When the (11-20) surface of HfMoN2 (P-6m2) (8.8 Å film) is calculated with DFT (PBEsol), the surface energy is 2.38 J/m².
When the (010) surface of marcasite-type RuSb2 (Pnnm) (13.3 Å film) is calculated with r2SCAN meta-GGA, the surface energy is 1.19 J/m².
We ran DFT-LDA on a (0001)-oriented InMo3Te3 surface (P6_3/m) (6.8 Å slab) (remark: doubtful: it includes the strain energy of another functional's geometry) and found that its surface energy is 1.02 J/m².
When a (100)-oriented In2SeS surface (Pmn2_1) (4.0 Å slab) is calculated with DFT (PBEsol), the surface energy is 0.17 J/m².
When a (11-20)-oriented SnSiC2 surface (P3m1) (5.0 Å slab) is calculated with PET-OMat-S (machine-learned potential), the surface energy is 1.73 J/m².
We ran r2SCAN meta-GGA on a (100)-oriented WGeSn surface (C2/m) (17.3 Å slab) (remark: doubtful: it includes the strain energy of another functional's geometry) and found that its surface energy is 1.15 J/m².
We ran EAM (force field) on the (0001) surface of hcp Al (P63/mmc) (9.4 Å film) and found that its surface energy is 0.84 J/m². Experiment gives Al (Fm-3m) a mean surface energy of 0.98 J/m² (solid-vapor surface).
We ran PBE+D3(BJ) on a (11-20)-oriented ZnCd2Te3 surface (P3m1) (4.5 Å slab) (remark: doubtful: it includes the strain energy of another functional's geometry) and found that its surface energy is 0.33 J/m².